First-principles data

Cu1 O3 Sn2 [P4mm], uniaxial [110] strain of -1.5%
functional: r²SCAN+D3(BJ)
average DOS within approximately ±0.4 eV of the Fermi level: 0.230 states/eV per atom
strain energy per atom: 2.326 meV atom⁻¹
uniaxial stress (tension positive): -2.950 GPa

Bi1 O4 Sc1 [Cmmm], (010) plane strained biaxially by +1%, remaining dimensions unchanged
functional: DFT (PBEsol)
theoretical band-gap energy: 0.00 eV

Cu2 S5 Sr2 U1 [C2/m]
functional: MACE-MPA-0 (machine-learned potential)
average volume per atom: 21.9 Å³/atom

Al3 As7 In2 Tl2 [R3m]
functional: SevenNet-0 (machine-learned potential)
lowest ω_opt(Γ) (< 0 if imaginary): 21.25 cm^-1

Mg1 S4 Se2 Zn5 [P3m1], P = 2 GPa
functional: PET-OMat-S (machine-learned potential)
average volume per atom: 21.1 Å³/atom

S7 Si2 Y2 [C2/m]
functional: DFT (r2SCAN)
formation energy: -1.37 eV/atom

Bi6 O8 S1 [R-3], P = 10 GPa
functional: SevenNet-l3i5 (machine-learned potential)
average volume per atom: 15.6 Å³/atom

Al2 Mg1 Te4 [Ama2]
functional: sX-LDA
theoretical band-gap energy: 1.28 eV